First-principles data

gaseous RuI(CO), name: carbonyliodoruthenium | ωB97M-V//ωB97X-D3(BJ) (remark: a ground state's spin is unsure) | electronic energy of the doublet relative to the quartet: 0.04 eV
gaseous TiCl, name: titanium monochloride | ωB97M-V//ωB97X-D3(BJ) (remark: the doublet is spin-contaminated, so the true gap may differ much) | electronic energy of the doublet relative to the quartet: 0.30 eV